{"formula": "CaSnO3", "sg": "R-3", "xc": "r2SCAN meta-GGA", "formation energy [eV per atom]": -2.5}
{"formula": "Pr3Pt2", "sg": "R-3, #148", "xc": "r²SCAN+rVV10", "formation energy [eV per atom]": -1.0}